When the etch step (*Ge)2(*GeH)GeF + F(g) → (*Ge)2GeF2 + *GeH• (F• breaking the Ge-Ge dimer bond) on Ge(100)-(2×1), with one H on each dimer atom (1.28 nm² cell) is calculated with RPBE//r2SCAN+rVV10 (remark: r2SCAN+rVV10 missed its lab check on barriers; a barrierless path may exist; its electronic state is in doubt; semilocal DFT tends to lower or remove radicals' barriers), the reaction barrier with respect to the path's starting point is 0.20 eV, the energy of the transition state relative to the isolated reactants is -2.91 eV and the reverse activation barrier, E_a,rev is 0.17 eV. We ran HSE06-D3(BJ)//r2SCAN+rVV10 with a ωB97M-V cluster correction on the etch step (*N)2(*NH)Si(OCH3) + HF(g) → (*N)2SiF(OCH3)···*NH2 (HF adding across the Si-N back bond (to *NH)) on β-Si3N4(0001) with 6.0 NH2 and 6.0 NH per nm² (1.50 nm² cell) (remark: r2SCAN+rVV10 missed its lab check on barriers) and found that its activation energy E_a with respect to the adsorbed reactant state is 1.53 eV. We ran RPBE//r2SCAN+rVV10 on the etch step (*O)ZrF3 + HCl(g) → *OH + ZrClF3(g) (HCl breaking the last Zr-O back bond; once the site has reacted with 2 HF; Zr in place of the reacting Si atom; the site also has a dative bond to *OH) on hydroxylated α-cristobalite SiO2(101) (4.9 OH/nm², single silanols) (supercell cross-section 1.63 nm²) (remark: r2SCAN+rVV10 missed its lab check on barriers) and found that its activation energy E_a with respect to the adsorbed reactant state is 0.60 eV, its E(TS) − E(separated reactants) is 0.85 eV, its reverse barrier height measured from the adsorbed product state is 0.63 eV and its overall barrier height (greatest energy of any state above any preceding one, desorption steps included) is 0.85 eV.